Computed values

Compound & Symmetry & Case & Theory & Remark & Result \\
\hline
Ba2GaSi3 & Fmmm & neutral Ga interstitial, 24-atom cell, from the pure elements & r2SCAN & - & formation enthalpy 3.71 eV \\
La2Co3PtAs4 & P-4m2, tetragonal & neutral Co antisite on the La site, relative to the pure elements, supercell of 30 atoms & PBEsol & - & formation enthalpy 5.49 eV \\
ordered La7In0.5Al0.5 & P4/mmm, tetragonal & neutral Al self-interstitial, relative to the pure elements, supercell of 32 atoms & PBEsol & - & formation enthalpy -0.04 eV \\
ordered Sn0.4Ge0.6 & Cm, monoclinic & Mn-on-Sn substitution (next to 3 Ge and 1 Sn), 1 out of 12 & HISS & - & DOS near EF (about ±0.4 eV) 0.155 states/eV per atom; spin polarization ratio near the Fermi energy 29.00 %; net spin magnetization integrated over the cell 3.965 μ_B; largest local magnetic moment (spin contribution) 4.325 μ_B \\
Rh4Cu5 & I4/mmm, tetragonal & neutral Cu antisite on the Rh site, 27-atom supercell, Rh-rich conditions & HSE06 & doubtful: it includes the strain energy of another functional's geometry & formation enthalpy -0.26 eV \\
GdYSc2O6 & Pmn21, orthorhombic & - & PBEsol & - & net spin moment 0.70 μ_B/atom \\
MgRh2Ni & I-4m2, tetragonal & neutral interstitial N atom, relative to the pure elements, supercell of 32 atoms & HSE06 & doubtful: it includes the strain energy of another functional's geometry & formation enthalpy 0.73 eV \\
VSnO4 & I41md & (110) surface, 9.2 Å film & LDA & - & net spin moment 0.13 μ_B/atom \\
PtSnV2Se8 & C2/m, monoclinic & 2D sheet, 1L & LDA & - & vacuum work function 5.60 eV \\
TiCoAl & Cmcm, orthorhombic & neutral missing Al atom, 36 atoms per supercell & r2SCAN & - & average outward breathing displacement of the defect's nearest neighbours -0.021 Å; max. displacement of host atoms 0.160 Å \\
SrPd2InSi & P4/nmm & (100) surface, 4.3 Å film & HSE06 & doubtful & vacuum work function 3.28 eV \\
Ta4NbVN6 & P-6, hexagonal & neutral vanadium antisite on the Ta site (site 3 of 3), relative to the pure elements, supercell of 36 atoms & r2SCAN+SOC & doubtful: it includes the strain energy of another functional's geometry & formation enthalpy 0.76 eV \\
Y2Ta2C3 & C2/m, monoclinic & - & SevenNet-0 (machine-learned potential) & without LO-TO splitting & top zone-centre optical mode 602 cm-1 \\
Mn2ZnGa & Fm-3m, cubic & - & PET-OMat-S (machine-learned potential) & - & mean atomic volume 13.4 A^3/atom \\
MgPbS2 & C2/m, monoclinic & (100) face, 14.0 Å thin film & HSE06 & - & IP 4.64 eV \\
ZrPd5As & P4/mmm & - & TM & - & DOS near EF (about ±0.4 eV) 0.374 states/eV per atom \\